Simulation summary

orthorhombic HfSc₃Ir₂ (space group Fmm2, #42) (in the HfSc₃Co₂ lattice) was studied in r2SCAN meta-GGA, where its mean distance to the nearest neighbour equals 2.677 Å and its mean distance from the Ir site to its 10 nearest neighbours equals 2.727 Å.
Within HSE06 hybrid DFT, Cs2SnCl2Br2 (space group I4/mmm) is found to have a theoretical smallest direct gap of 2.094 eV.